## GaSb (R-3m, rhombohedral)
LAK results
volume: 31 Å³ per atom

## ordered PbZr₀.₅Ti₀.₅O₃ (P4mm, tetragonal), ε_biax = -2.4% in the (100) plane
CHGNet 0.3.0 (machine-learned potential) results
volume: 14 Å³ per atom

## ordered Hf₀.₅Zr₀.₅ (Cmmm, orthorhombic), at 1.5 GPa
PET-OMAD-S (machine-learned potential) results
volume: 21 Å³ per atom

## Fe2Pt3 (R-3m), -0.5% biaxial strain in the (0001) plane
LDA results
volume: 13 Å³ per atom